Computed values

r2SCAN+rVV10 predicts that a (20-1)-oriented Cu2 In2 S3 Se1 surface in C2 has a specific surface energy of 0.65 J m⁻².
r2SCAN+rVV10 gives a (101)-oriented Ag1 In1 Te4 Zn2 surface in I-42m a specific surface energy of 0.48 J m⁻².
DFT (r2SCAN) predicts that a (114)-oriented Ba1 Bi2 Cd1 surface in I4/mmm has a specific surface energy of 0.50 J m⁻².
DFT (r2SCAN) gives a (120)-oriented Ag2 Hg1 S1 Se3 Si1 surface in Pmn21 (remark: perhaps lowered by a distortion) a specific surface energy of 0.17 J m⁻².
DFT (r2SCAN) gives the (010) surface of SrLaInO4 in Pca21 a specific surface energy of 0.89 J m⁻².
DFT (r2SCAN) predicts that a (12-32)-oriented Mn3 Si2 V3 surface in R32 has a specific surface energy of 2.13 J m⁻².
DFT (r2SCAN) predicts that a (013)-oriented C2 Ga1 V5 surface in Immm has a specific surface energy of 2.64 J m⁻².
DFT (r2SCAN) gives a (10-1)-oriented β-Eu2SiO4 surface a specific surface energy of 0.77 J m⁻².
DFT (r2SCAN) gives the (21-30) surface of LuMn3B2 in P6/mmm a specific surface energy of 2.30 J m⁻².
DFT (r2SCAN) gives a (111)-oriented Bi1 O4 Y1 surface in P2/c a specific surface energy of 1.01 J m⁻².
DFT (r2SCAN) gives the (210) surface of Nb3Al2C in P4132 a specific surface energy of 2.58 J m⁻².
Experimentally, InAs (F-43m) has a surface energy of 0.43 J/m² (single crystal, (110) face, indentation). DFT (r2SCAN) gives a (100)-oriented cubic InAs surface in F-43m a specific surface energy of 0.75 J m⁻².
r2SCAN+rVV10 gives a (110)-oriented Cd1 Cu2 S4 Sn1 surface in Pmn21 a specific surface energy of 0.47 J m⁻².
r2SCAN+rVV10 predicts that a (10-11)-oriented Ge1 Sb3 Te6 surface in R3 (remark: perhaps lowered by a distortion) has a specific surface energy of 0.27 J m⁻².
DFT (r2SCAN) gives a (20-21)-oriented TiP-type HfP surface a specific surface energy of 1.57 J m⁻².
DFT (r2SCAN) predicts that a (0001)-oriented Al2 Co3 Si1 surface in P-3m1 has a specific surface energy of 2.38 J m⁻².
DFT (r2SCAN) predicts that a (20-1)-oriented O4 Rb2 Zn3 surface in C2/c has a specific surface energy of 0.59 J m⁻².
DFT (r2SCAN) predicts that a (10-12)-oriented Al3 Sb3 Zr10 surface in P-62m has a specific surface energy of 1.62 J m⁻².
DFT (r2SCAN) gives the (10-2) surface of BaPd2S4 in P21/m a specific surface energy of 0.65 J m⁻².
DFT (r2SCAN) gives a (111)-oriented Ca2 N4 Sr1 U1 surface in Fmm2 a specific surface energy of 1.01 J m⁻².
DFT (r2SCAN) gives a (101)-oriented Cs2 In7 Sb1 surface in P-4m2 a specific surface energy of 0.37 J m⁻².
DFT (r2SCAN) gives the (331) surface of MgPt2 in Fd-3m a specific surface energy of 1.38 J m⁻².
DFT (r2SCAN) predicts that a (111)-oriented Fe1 Ga2 Pt5 surface in Cmmm has a specific surface energy of 1.77 J m⁻².
DFT (r2SCAN) predicts that the (001) surface of AgAl3Sb2Te2 in P-4m2 has a specific surface energy of 0.26 J m⁻².
r2SCAN+rVV10 gives a (10-1)-oriented As4 Ba3 Zn2 surface in C2/m a specific surface energy of 0.72 J m⁻².
DFT (r2SCAN) gives a (012)-oriented Ca1 Fe1 O1 Se1 surface in Pnma a specific surface energy of 0.56 J m⁻².
When Pd (fcc, Fm-3m) is measured, the mean surface energy is 2.1 J/m². DFT (r2SCAN) predicts that a (10-11)-oriented hcp Pd surface in P63/mmc has a specific surface energy of 1.62 J m⁻².
DFT (r2SCAN) predicts that a (101)-oriented O7 Si2 Y2 surface in P21/m has a specific surface energy of 1.10 J m⁻².
DFT (r2SCAN) predicts that a (13-1)-oriented Au4 Mg1 Pd1 surface in C2/m has a specific surface energy of 0.99 J m⁻².
DFT (r2SCAN) gives a (101)-oriented Mn1 Rh4 surface in I4/m a specific surface energy of 2.46 J m⁻².
r2SCAN+rVV10 predicts that the (211) surface of MgHgSn2As4 in I-4 has a specific surface energy of 0.67 J m⁻².
r2SCAN+rVV10 predicts that a (33-1)-oriented Sn6 Te5 surface in C2/m (remark: perhaps lowered by a distortion) has a specific surface energy of 0.23 J m⁻².